First-principles data

When aqueous [Sb(OH)6]⁻ + C4H6O6 ⇌ [Sb(C4H4O6)(OH)4]⁻ + 2 H2O (ligand, in any protonation state: L-tartrate) is calculated with ωB97M-V/SMD//B3LYP-D4 with no outer waters (remark: not checked against measurements, and ωB97M-V/SMD's mean absolute error on binding constants is 9.3 log units), the log10 of the equilibrium constant at 25 °C is 9.4 and the standard Gibbs energy of reaction at 25 °C is -53.6 kJ/mol.